| Crystal | Symmetry | Case | Functional | Remark | Surface energy γ [J m-2] |
|---|---|---|---|---|---|
| Ge4Ir2LaSr | Amm2 | (010) face, film thickness 8.8 Å | HSE | doubtful: it includes the strain energy of another functional's geometry | 1.2 |
| Cu2ScSi | Cmcm | (001) face, film thickness 12.6 Å | HSE | doubtful: it includes the strain energy of another functional's geometry | 1.6 |
| MoSi2Ta2 | P4/mbm | (100) face, film thickness 13.1 Å | r²SCAN | - | 2.5 |
| RbAgGaF6 | C2 | (100) surface, 8.6 Å film | DFT-LDA | doubtful: it includes the strain energy of another functional's geometry | 0.4 |
| CFe2Ge2ScY | Cm | (010) face, film thickness 3.9 Å | MACE-MPA-0 (machine-learned potential) | - | 1.6 |
| InAl3N4 | R3m | (11-20) surface, 4.8 Å film | HSE | - | 2.0 |
| AgAlHg2Se4 | I-42m | (100) face, film thickness 12.0 Å | HSE | - | 0.3 |
| LiNaNb2Se4 | P-3m1 | (10-10) face, film thickness 12.1 Å | SOGGA | doubtful: it includes the strain energy of another functional's geometry | 1.2 |
| Ge2SiTi3Zr3 | P-62m | (10-10) face, film thickness 6.1 Å | r²SCAN | - | 2.3 |
| Ti5CN4 | I4/mmm | (110) surface, 4.2 Å film | HSE | doubtful: it includes the strain energy of another functional's geometry | 1.6 |
| K2NiF4-type Ca2O4Si | I4/mmm | (100) face, film thickness 3.6 Å | rigid-ion Morse (force field) | - | 1.3 |
| NSc6Sn2 | Fm-3m | (111) face, film thickness 20.5 Å | MACE-MPA-0 (machine-learned potential) | - | 1.1 |
| CaInNSr | Cmcm | (001) face, film thickness 9.9 Å | r²SCAN | - | 0.7 |
| La2NiY | P4mm | (110) face, film thickness 9.8 Å | r2SCAN+rVV10 | - | 0.9 |
| HfS | I4_1md | (110) face, film thickness 13.1 Å | GGA-PBEsol | - | 1.9 |
| AsPSr2Zn | Cmc2_1 | (110) face, film thickness 16.3 Å | PET-OMAD-S+D3(BJ) (machine-learned potential) | - | 1.3 |
| Bi2ClS4Sc | C2/m | (010) face, film thickness 9.8 Å | PET-OMat-S (machine-learned potential) | - | 0.5 |
| BaCu2Mg | R-3m | (11-20) face, film thickness 9.0 Å | r2SCAN+SOC | - | 0.7 |
| AlCoTi2 | R3m | (11-20) face, film thickness 4.3 Å | r²SCAN | doubtful | 1.8 |
| CuRb2Se4Ta | Fddd | (010) face, film thickness 17.3 Å | r2SCAN+SOC | doubtful: it includes the strain energy of another functional's geometry | 0.2 |
| Al3CoLa3Sn2 | P-62m | (10-10) face, film thickness 6.4 Å | GGA-PBEsol | - | 1.0 |
| BeOsSi | I4mm | (110) face, film thickness 10.5 Å | r²SCAN | - | 2.3 |
| Hf2N2O | P2_1/m | (010) face, film thickness 5.1 Å | HSE | - | 2.1 |
| AlBInSb3 | Imm2 | (010) face, film thickness 8.3 Å | r2SCAN+D3(BJ) | - | 0.6 |
| Ag6BaSr2 | P6/mmm | (10-10) face, film thickness 7.1 Å | DFT-LDA | doubtful: it includes the strain energy of another functional's geometry | 1.0 |
| CsKO | C2/m | (001) face, film thickness 20.3 Å | GAM | doubtful: it includes the strain energy of another functional's geometry | 0.1 |
| Au3In3PdSn3 | P3m1 | (11-20) face, film thickness 6.7 Å | GGA-PBEsol | - | 0.8 |
| CuPt2W | P4/mmm | (110) face, film thickness 7.8 Å | GGA-PBEsol | - | 2.7 |
| As2BRb3 | C2/c | (110) face, film thickness 13.0 Å | GGA-PBEsol | - | 0.2 |
| La2Ir | P-3m1 | (10-10) surface, 10.9 Å film | GGA-PBEsol | - | 1.0 |
| As2Mg2Sr | P-3m1 | (10-11) face, film thickness 6.8 Å | PET-OMAD-S (machine-learned potential) | - | 0.5 |
| C4TiVZr2 | R3m | (11-20) face, film thickness 4.7 Å | HSE | doubtful: it includes the strain energy of another functional's geometry | 3.4 |